Simulation summary

PBEsol on HSE06 geometries run on nitrided SiO2 on the polar faces of 4H-SiC, O vacancy (charge 0; 0.6 Å into the amorphous SiO2 from the interface at the C face (000-1) of 4H-SiC; nearest its centre are Si at 1.0 Å, C at 1.2 Å and O at 1.8 Å) in a stack (remark: atoms' shifts narrowly missed their lab check; one small model of the interface; a lower structure may be missing) finished: defect-induced Si 2p BE shift in the initial-state approximation (one atom, 1.0 Å from the defect center) = 0.35 eV, defect-induced C 1s BE shift in the initial-state approximation (one atom, 1.2 Å from the defect center) = -1.03 eV, defect-induced O 1s BE shift in the initial-state approximation (one atom, 1.8 Å from the defect center) = 0.07 eV, defect-induced O 1s BE shift in the initial-state approximation (one atom, 2.3 Å from the defect center) = 0.08 eV, defect-induced O 1s BE shift in the initial-state approximation (one atom, 2.4 Å from the defect center) = -0.01 eV, defect-induced Si 2p BE shift in the initial-state approximation (one atom, 2.5 Å from the defect center) = 0.33 eV